Formula  Space group  Case  Theory  Remark  Result
monoclinic Mg₂Cd₂Te₃Se  C2  -  DFT-r2SCAN  -  mean electron mass 0.16 m_e
orthorhombic GaAlN₂  Pna2₁  (010) surface plane, 6.3 Å thick film  DFT-r2SCAN  -  surface energy 2.23 J/m2
tetragonal SrAu₂Al₂  P4/nmm  -  DFT-r2SCAN  -  volume 21.2 Å³/atom
orthorhombic CuGeO₃  Pmma  -  rVV10  not the ground state  largest spin moment on one atom 0.645 μB
KIrS₂  -  thin (112̄0)-oriented layer, thickness ≈ 11 Å, indices referred to the ordered cell, Rb substituted for the outermost K  DFT-HSE06  -  calculated smallest direct gap 1.385 eV
BaSrBiAt  R3m  (11-20) surface, 5.0 Å film  r2SCAN+D4+SOC  doubtful: it includes the strain energy of another functional's geometry  surface energy 0.47 J/m2
monoclinic Ga₂Ge₂TeS  P2/m  -  r2SCAN+D3(BJ)  -  volume 25.0 Å³/atom
cubic RhNi₇  Fm3̄m  Pt_Ni (next to 10 Ni and 2 Rh), 1 in every 28 substituted  DFT-r2SCAN  -  density of states within about 0.4 eV of the Fermi level 1.151 states/eV per atom; spin polarisation near the Fermi level -65.73 %; net spin moment of the cell 24.01 μB; largest spin moment on one atom 0.896 μB
trigonal In₂GaNSb₂  P3m1  (112̄0) surface plane, 8.2 Å thick film  DFT-r2SCAN  -  mean distance to the nearest neighbour 2.399 Å; distance between the film's outermost nuclei 7.654 Å; shortest distance between two atoms 2.091 Å
rhombohedral Pb₃CdS₂Se₂  R3̄m  (112̄0) surface plane, 6.2 Å thick film  DFT-r2SCAN  -  calculated smallest direct gap 0.754 eV
Ni4Pt4Cu  I4/mmm  -  DFT-PBEsol  -  volume 12.7 Å³/atom
YScGa  P4/nmm  (100) surface, 10.6 Å film  DFT-PBEsol  -  surface energy 1.31 J/m2